First-principles data

Task: estimate the DFT-r2SCAN result for a SnGeSeTe(0 1 0) slab (R3m) (film thickness 10.4 Å).
Answer: ionization potential (IP) 4.57 eV

Task: estimate the DFT-HSE06 result for a Ce2N2Se(11-20) slab (P-3m1) (film thickness 3.9 Å).
Answer: ionization potential (IP) 5.06 eV

Task: estimate the DFT-PBEsol result for an ordered InP0.4As0.6(1 0 0) slab (I-4m2) (film thickness 6.4 Å).
Answer: ionization potential (IP) 4.98 eV

Task: estimate the DFT-PBEsol result for a cesium hydride(10-10) slab (P63/mmc) (film thickness 14.9 Å).
Answer: ionization potential (IP) 2.03 eV